Simulation summary

[r2SCAN] WSeTe, substitutional In impurity at the W site (In_W) in a sheet, 1/12 substitution: work function = 4.71 eV